Simulation summary

* freestanding HfO2 membrane with (010) faces and 6 cation layers, derived from the centrosymmetric Pbcn polymorph, indexed with a = 4.9 Å, b = 5.7 Å, c = 5.2 Å, coverage of 1 H2O per 25 Å² on each surface: r2SCAN on r2SCAN+rVV10 geometries (remark: not checked against measurements; it may have no barrier to the lower form; sensitive to the arrangement of H; only metastable) magnitude of the difference between its faces' vacuum levels 0.00 eV
* a free-standing (100) film of 8 cation layers cut from tetragonal (P42/nmc) Hf0.5Zr0.5O2, indexed on a 3.6 × 3.6 × 5.2 Å cell, Hf and Zr in alternate planes, with 3 NH3 taken up on each face per 37 Å² cell: LDA on r2SCAN+rVV10 geometries (remark: not checked against measurements; some molecules are loosely bound and turn easily; sensitive to the arrangement of H) magnitude of the difference between its faces' vacuum levels 0.00 eV
* a free-standing (100) film of 6 cation layers cut from α-PbO2-type (Pbcn) TiO2, indexed on a 4.5 × 5.5 × 4.9 Å cell, with 3 H2O taken up on each face per 27 Å² cell: r2SCAN on r2SCAN+rVV10 geometries (remark: not checked against measurements; some molecules are loosely bound and turn easily; sensitive to the arrangement of H) magnitude of the difference between its faces' vacuum levels 0.02 eV
* a free-standing (101) film of 8 cation layers cut from monoclinic (P21/c) ZrO2, with 3 H2O taken up on each face per 42 Å² cell: r2SCAN+rVV10 (remark: not checked against measurements; sensitive to the arrangement of H) magnitude of the difference between its faces' vacuum levels 0.01 eV, change in ionisation energy from the bare film (from the bulk band edge, mean of both faces) -0.02 eV
* a free-standing (11-20) film of 10 cation layers cut from wurtzite (P63mc) GaN, with 3 H2O taken up on each face per 29 Å² cell: r2SCAN on r2SCAN+rVV10 geometries (remark: not checked against measurements; sensitive to the arrangement of H) magnitude of the difference between its faces' vacuum levels 0.00 eV
* free-standing 6-cation-layer (100) slab of body-centred tetragonal P42/mnm AlN, indices based on a 5.3 × 5.3 × 3.1 Å unit cell, 2×1 supercell, coverage of 2 HF per 33 Å² on each side: r2SCAN on r2SCAN+rVV10 geometries (remark: not checked against measurements; sensitive to the arrangement of H) magnitude of the difference between its faces' vacuum levels 0.00 eV
* freestanding (111)-oriented cubic fluorite CeO2 (Fm-3m) film 5 cation layers thick, 51 Å² surface cell, 3 NH3 added to each of the top and bottom faces: LDA on r2SCAN+rVV10 geometries (remark: not checked against measurements; some molecules are loosely bound and turn easily; sensitive to the arrangement of H) magnitude of the difference between its faces' vacuum levels 0.00 eV